First-principles data

r²SCAN run on Li₆Zn₃Ga₂WS₁₂ (P222) finished: theoretical density = 3.21 g/cc, formation energy with respect to competing phases = 52 meV/atom, E_coh = 3.71 eV per atom
r²SCAN run on Cs2Zr7Ta2C6Bi4 (R-3) finished: compression modulus = 46 GPa